DFT results

formula  space group  method  result
Pd8In2Sn  C2/m  r²SCAN  minimum Pd–Sn interatomic distance 2.69 angstrom; minimum Pd–In interatomic distance 2.70 angstrom
AmSr$_2$K$_3$O$_6$  C2/m  r²SCAN  minimum Am–O interatomic distance 2.17 angstrom; minimum Sr–O interatomic distance 2.53 angstrom; minimum K–O interatomic distance 2.72 angstrom
LiAu4Al  C2/m  r²SCAN  minimum Au–Al interatomic distance 2.63 angstrom; minimum Li–Au interatomic distance 2.65 angstrom
rubidium perbromate  Pnma  r²SCAN  minimum Br–O interatomic distance 1.62 angstrom; minimum Rb–O interatomic distance 2.95 angstrom